Formula, Case, Method, Remark, sum of net atomic Bader charges over the adsorbate [e], Adsorption-induced work function change [eV], Highest harmonic vibrational frequency of the adsorbate [1/cm]
I atom adsorbed on Ir(111) at a CH2CHCH2 precoverage of 2.9 nm⁻², 1.03 nm² cell, rev-vdW-DF2, -, -0.06, 0.04, 108
"adsorbed C atom on O-precovered Mo(321), O precoverage 18.9 × 10¹⁴ cm⁻²", 1.11 nm² cell, rev-vdW-DF2, "the surface itself rearranges; the layer rearranges into a higher form than its reference, and a lower one may exist; the layer has a lower arrangement that the search missed; may include a further rebuilding of the surface", -1.36, -0.03, 619